Calculated properties

Crystal  System  Theory  Result
hydroxylated α-Al2O3(0001) (15.3 bridging OH nm⁻²)  reaction O-H* + GeMe4 → O-GeMe3* + CH4 (first ligand exchange), 1.37 nm² cell  r²SCAN+rVV10  H-C distance at the transition state (a bond that the reaction forms) 1.84 Å; Ge-O distance at the transition state (a bond that the reaction forms) 1.96 Å; O-H distance at the transition state (a bond that the reaction breaks) 0.99 Å; Ge-C distance at the transition state (a bond that the reaction breaks) 2.57 Å
AlN(0001) with co-adsorbed H on surrounding sites  reaction H2(g) + C2H5* → H* + C2H6(g) (exchange with a surface group; the molecule's H atom bonds to the surface group's C atom, and the rest of the molecule stays on the surface) at a surface Al atom, H on three top atoms in four, a neighbouring Al bears H, 1.00 nm² cell  r²SCAN+rVV10  H-C distance at the transition state (a bond that the reaction forms) 1.71 Å; H-H distance at the transition state (a bond that the reaction breaks) 0.90 Å; lower bound on the transition state's imaginary frequency 556 cm-1